First-principles data

Formula  Case  Method  Remark  Internuclear distance R(N-N) of the bond that undergoes scission [Å]  Mayer bond index of the scissile N–N bond  Internuclear distance R(Ru–N) for the shorter bond formed on going from reactants to products [Å]  Mayer bond order of the shorter Ru-N bond formed in the reaction  Ru-N distance, longer of the reaction's new bonds [Å]  Ru–N bond order (Mayer) for the longer of the bonds formed in the reaction
the transition state of the gas-phase oxidative addition Ru(CH2CHCH2)2 + N2H4 → Ru(CH2CHCH2)2(NH2)2  singlet path, step 2 of 2  ωB97X-D3(BJ)  spin-contaminated  1.91  0.59  1.98  0.69  2.23  0.46